First-principles data

* α-cristobalite SiO2(101) at a hydroxyl coverage of 4.9 nm⁻² (one OH per silanol Si), reaction O-H* + Si2Cl6 + NH3 → O-Si(SiCl3)Cl2* + NH3·HCl (first ligand exchange; SiCl3 = trichlorosilyl), 1.63 nm² supercell: r2SCAN+rVV10 (remark: the saddle covers only part of the step) Hirshfeld charge of the reacting N atom (at the transition state) -0.18 e